## a-Ta₂O₅ with an OH site density of 4.7 sites/nm², reaction C4H10O3P* + H2 → BuPO3H2 + H* at a full inhibitor layer of butylphosphonic acid (bound by BuPO3H2 + OH* → PC4H10O3* + H2O; 4.7 per nm²), 1.27 nm² supercell
r²SCAN+rVV10 results
remark: this method missed its lab check on layers' densities and losses; one patch of a glass that a learned potential made; the reference surface relaxed to a lower form; the slab has a lower form
activation barrier from the adsorbed state: 0.90 eV
ETS − E(separated reactants): 0.75 eV
reaction energy to the adsorbed products, relative to the separated reactants: 0.67 eV
ΔE, separated reactants → separated products: 2.73 eV
product desorption energy: 2.06 eV

## amorphous InGaZnO4 (cooled at 270 K/ps), O atom (bonded to 3 In and 1 Ga at 1.91 to 2.27 Å), defect-free, quenched sample 6
HSE06 on r²SCAN geometries results
remark: such values missed their lab check; a learned potential made the glass; the sign means little, as η is near 1
¹⁷O quadrupole coupling C_Q (eQV_zz/h): -2.70 MHz

## monoclinic NiP₃W₂ (C2/m), r2SCAN-relaxed structure, b < c < a
HSE results
resistivity scaling figure of merit ρλ (constant-λ approximation, from orientation-averaged σ): 24.2 ×10⁻¹⁶ Ω m²

## gaseous ScCl2(OMe2), name: dichloro(dimethyl ether)scandium
ωB97M-V//ωB97X-D3(BJ) results
remark: not checked against measurements; a ground state's spin is unsure; spin-contaminated
EA (adiabatic): 0.12 eV

## reaction Si(SH)₂(g) → Si(SH)(g) + SH(g)
r²SCAN-D4//ωB97X-D3(BJ) results
remark: not checked against measurements
bond dissociation energy at 0 K: 3.48 eV

## single O vacancy in the near-interface region of an amorphous Al₂O₃/(2̄01)-oriented β-Ga₂O₃ structure, layer: amorphous Al₂O₃, distance from interface 2: 4.4 Å, bonded atoms: 3 Al
TASK results
remark: one site in one model; shallow levels aren't counted; a nearby site is lower; a lower state of another sort isn't counted; a lower structure may be missing
stable charge with the Fermi level at the VBM of β-Ga2O3: 2 e
stable charge with the Fermi level at the CBM of β-Ga2O3: 1 e

## bare Cu(111), full inhibitor layer of acetone (bound by acetone → C3H5O* + ½ H2), 1.48 nm² cell, 4.7 molecules per nm²
RPBE//r²SCAN+rVV10 results
remark: r2SCAN+rVV10 missed its lab check on layers' densities and losses; the full layer is unfavourable at 200 °C and 100 Pa
average energy change of the reaction per molecule: 1.31 eV
reaction energy for refilling the vacancy left by the most weakly bound molecule: 1.56 eV

## monoclinic zirconia, O-vacancy-assisted migration of O-site C, path: the lowest for long-range travel along one line, charge 0
GGA-PBEsol results
remark: not checked against measurements
diffusion energy barrier: 2.60 eV
pressure derivative of the migration barrier, dE_m/dP: 13.2 Å³
slope of migration energy vs. tensile biaxial strain in the (001) plane: 41 meV/%
slope of the hopping barrier versus tensile strain for uniaxial loading along [100]: -185 meV/%

## Cu solute at the fcc Ir Σ5 (001) twist grain boundary, one solute per 0.74 nm² of boundary area
r²SCAN results
remark: not checked against measurements
E_seg^FS (substitutional site in bulk Ir → as-cleaved surface site, negative = bound): -0.68 eV

## SiH₂I on Si-terminated tetragonal MoSi₂(112) with 19.4 preadsorbed Mo atoms per nm², surface cell area 1.24 nm²
r²SCAN+rVV10//rev-vdW-DF2 results
remark: the same calculation in rev-vdW-DF2 missed its lab check on clean surfaces; the surface itself rearranges; an adsorbed state may be short-lived
formation energy taking SiH₄(g), HI(g) and H₂(g) as reference states: -3.97 eV
change in adsorption energy relative to the clean surface (positive = weaker binding): -2.15 eV

## a-Si₃N₄ with mixed NH₂/NH termination (restructured, HF uptake of 5.2 molecules nm⁻²), reaction HF(g) → HF(surface, split or whole), 1.16 nm² surface cell
RPBE//r²SCAN+rVV10 results
remark: not checked against measurements; a rebuilt layer, which a real surface needn't reach; its edge-sharing tetrahedra may be unusually reactive; one patch of a glass that a learned potential made
mean ΔE_rxn from zero up to this coverage: -1.64 eV
mean energy of reaction for raising the coverage from 3.4 per nm² to this value: -1.57 eV

## amorphous mixed oxide of indium, gallium and zinc in the atomic proportions 4:2:3, O atom (neighbours Ga at 1.92 Å (which has 5 O), Zn at 2.01 Å (4 O), In at 2.15 Å (6 O); 2.89 Å from the defect) at an O vacancy (charge +1; the missing O was bonded to 1 In, 1 Ga and 1 Zn; nearest metals In at 1.5 Å, Zn at 2.1 Å, Zn at 2.8 Å, Ga at 3.2 Å and Ga at 3.4 Å)
r²SCAN results
remark: not checked against measurements; a learned potential made the glass; this form is never the stable one in HSE06
one-third of the trace of the ¹⁷O hyperfine tensor: -52.8 MHz
oxygen-17 principal hyperfine parameter A of smallest magnitude: -42.9 MHz
principal ¹⁷O hyperfine coupling constant of intermediate magnitude: -43.2 MHz
¹⁷O hyperfine tensor eigenvalue of greatest magnitude: -72.4 MHz

## gaseous BCpCl2, name: dichloro(cyclopentadienyl)borane
ωB97X-D3(BJ) results
zero-point energy: 2.477 eV

## polar o-HfO₂ with 6.25% of the cations replaced by Y and 1.56% of the O sites left vacant as compensation, (111) film, εxx = εyy = +1%, single SQS cell (Hf₃₀Y₂O₆₃)
r²SCAN+rVV10 results
average Born effective charge of Y: 3.95 e
average Born effective charge of Hf: 5.17 e
average Born effective charge of O: -2.59 e

## gaseous Ga(CH2tBu)Cl2, name: dichloro(neopentyl)gallium
binary-encounter-Bethe (BEB) theory on Hartree-Fock orbitals with an ωB97M-V threshold results
remark: not checked against measurements
100 eV total electron ionisation (EI) cross-section: 20.8 Å²
200 eV total electron ionisation (EI) cross-section: 16.6 Å²
500 eV total electron ionisation (EI) cross-section: 9.84 Å²
1000 eV total electron ionisation (EI) cross-section: 6.03 Å²

## amorphous mixed oxide of indium, gallium and zinc in the atomic proportions 3:1:2, O atom (bonded to 3 In and 1 Ga at 1.94 to 2.28 Å), pristine structure from quench run 4
r²SCAN results
remark: such values missed their lab check; a learned potential made the glass
¹⁷O quadrupole coupling C_Q (eQV_zz/h): -2.88 MHz
electric-field-gradient (EFG) asymmetry η: 0.19

## an isolated pair of neutral Ge and Sb atoms, lowest electronic state found, head-on collision, by centre-of-mass energy
scalar-relativistic Hartree-Fock results
remark: not checked against measurements
r_min(E = 1000 eV): 0.654 Å
r_min(E = 3000 eV): 0.4648 Å

## Si (Fd-3m) substitutionally doped with 1.5×10²¹ cm⁻³ B (3.12 at.%), neutral dopants arranged periodically, fixed undoped r2SCAN cell, without spin-orbit interaction
TASK on r²SCAN geometries results
remark: the same calculation in HSE06 missed its lab check
theoretical band gap change of the undoped host at the same hole concentration in a jellium background: 0.034 eV
optical mass of the pristine host at the same hole density with compensating jellium: 0.363 m₀
unscreened plasma energy of the pristine host with as many holes and a uniform compensating background charge: 2.42 eV

## SOCl₂ adsorbed on silicon (100)-(2×1) with one OH and one H on every dimer, the OH groups lined up on the same side of the row, 0.85 intact molecules per nm²
RPBE-D3//r²SCAN+rVV10 results
remark: not checked against measurements; at best metastable, as a reacted form is lower in r2SCAN+rVV10
ΔE_ads (negative means binding): -0.42 eV

## amorphous ternary oxide containing indium and gallium in a mole ratio of 2 to 1, In atom (bonded to 4 O; to 5 O without the defect; 3.42 Å from the defect) at interstitial H (charge +1; as a hydroxyl; nearest metals Ga at 2.3 Å, Ga at 2.5 Å, In at 2.7 Å, In at 3.1 Å and In at 3.3 Å)
LAK on r²SCAN geometries results
remark: such values missed their lab check, which had only other elements; a learned potential made the glass; includes a lasting rearrangement of the glass
¹¹⁵In quadrupole coupling C_Q (eQV_zz/h): 289 MHz

## Si vacancy with added 3 H near the interface of HfO2/SiO2 on Si0.75Ge0.25(001) strained to Si, 3.1 Å deep in Si₀.₇₅Ge₀.₂₅, from interface 1 at its top (001) face bordering SiO₂
HSE results
remark: one site in one model
M_tot (spin) for charge state 0: 1 μB
Hirshfeld spin population of the most spin-polarized atom, Si, charge state 0: 0.51 μB

## gas-phase reaction e + WOF → WO + F⁺ + 2e
CCSD(T)//ωB97X-D3(BJ) results
remark: not checked against measurements; a ground state's spin is unsure
reaction threshold energy from thermochemistry at 0 K: 23.06 eV

## aqueous [Co(CH2N5)2(H2O)4], octahedral, quartet, ligand bound by 2 ring N; ligand, in any protonation state: 5-aminotetrazolate
B3LYP-D4/C-PCM with no outer waters results
shortest bond length from Co to the ligand's ring N: 2.078 Å
longest bond length from Co to the ligand's ring N: 2.088 Å
shortest Co–O(aqua) bond length: 2.159 Å
d_max(Co–OH2): 2.219 Å

## amorphous SiO2 with 4.1 OH per nm², reaction O-H* + Hf(MeCp)2Me(OMe) → O-Hf(MeCp)2Me* + MeOH (Hf(MeCp)2Me(OMe) = methoxo(methyl)bis(methylcyclopentadienyl)hafnium) at a full inhibitor layer of butylphosphonic acid (bound by BuPO3H2 + OH* → PC4H10O3* + H2O; 3.4 per nm²), less one molecule per cell,, 1.45 nm² cell, gas at 10 Pa
transition-state theory on rev-vdW-DF2//r²SCAN+rVV10 results
remark: not checked against measurements; a spectator ligand has slipped on or left its metal; from a constrained structure, not a true saddle; one patch of a glass that a learned potential made; the slab has a lower form; with estimated vibrations
log k (base 10, k in s⁻¹) for the surface reaction from the adsorbed state at 250 °C: -5.7